Relaxed structures from a DFT study of the reaction Ni(CH2CHCH2)(Cp)* → Ni(cyclo[CCHCHCHCH])(CH2CHCH2)* + H* on Al/Ni-terminated NiAl(110) precovered with 2.1 CH3CH(CH2)CH3 per nm²

They can include metastable forms and reference structures, such as a clean host or a free molecule. Learned potentials proposed many of the starting structures, and made any amorphous part.

A slab (Al32C8H18Ni32), relaxed in rev-vdW-DF2 with the first 32 atoms held:
90
Lattice="9.9787 0 0 -3.3262 9.408 0 0 0 25" pbc="T T F"
Ni 0 0 6
Al 2.495 0 6
Ni 4.989 0 6
Al 7.484 0 6
Al -0.832 2.352 6
Ni 1.663 2.352 6
Al 4.158 2.352 6
Ni 6.652 2.352 6
Ni -1.663 4.704 6
Al 0.832 4.704 6
Ni 3.326 4.704 6
Al 5.821 4.704 6
Al -2.495 7.056 6
Ni 0 7.056 6
Al 2.495 7.056 6
Ni 4.989 7.056 6
Al 0.832 1.176 8.037
Ni 3.326 1.176 8.037
Al 5.821 1.176 8.037
Ni 8.316 1.176 8.037
Ni 0 3.528 8.037
Al 2.495 3.528 8.037
Ni 4.989 3.528 8.037
Al 7.484 3.528 8.037
Al -0.832 5.88 8.037
Ni 1.663 5.88 8.037
Al 4.158 5.88 8.037
Ni 6.653 5.88 8.037
Ni -1.663 8.232 8.037
Al 0.832 8.232 8.037
Ni 3.326 8.232 8.037
Al 5.821 8.232 8.037
Al -0.82 2.361 10.026
Ni 1.691 2.355 10.018
Ni -1.661 4.715 10
Al 0.831 4.713 10.032
Ni 3.335 4.692 10.022
Al 2.489 7.05 10.035
Ni -0.018 7.064 10.03
Al 4.157 9.401 10.049
Ni 4.989 0.014 10.065
Al 4.169 2.344 10.073
Ni 6.644 2.338 10.06
Al 5.812 4.685 10.055
Al -2.5 7.071 10.087
Ni 5.003 7.061 10.076
Al -0.838 9.406 10.101
Ni 6.642 9.394 10.073
Ni 8.327 1.198 11.937
Ni 3.307 1.188 12.048
Ni -0.005 3.537 11.958
Ni 4.989 3.551 12.042
Ni 6.628 5.8 11.958
Ni 1.656 5.897 11.968
Ni 3.312 8.217 11.963
Al 0.829 1.232 12.099
Al 7.523 3.54 12.105
Al 2.438 3.581 12.08
Al -0.813 5.851 12.098
Al 4.126 5.874 12.135
Ni -1.66 8.243 12.085
Al 0.827 8.205 12.121
Al 5.871 1.147 12.193
Al 5.779 8.253 12.244
C 4.776 1.912 13.825
H 3.698 1.577 13.899
H -1.965 8.006 13.943
H 4.701 3.022 13.981
C 6.891 7.842 13.968
H 6.806 6.772 14.244
H 7.535 1.882 14.598
H 9.528 0.334 14.779
H 4.251 8.181 14.808
H 5.676 0.275 14.949
C 5.468 1.351 15.106
C 6.351 8.704 15.138
C 6.789 2.065 15.389
H 6.632 3.156 15.46
C 5.002 8.164 15.615
H 5.105 7.118 15.951
H -1.655 9.151 15.951
H 3.574 0.952 16.125
C 4.521 1.482 16.303
H 7.221 1.724 16.342
C -2.619 8.741 16.288
H 4.285 2.542 16.495
H 4.614 8.755 16.459
H -2.436 7.726 16.677
H -2.983 9.364 17.121
H 4.978 1.066 17.215
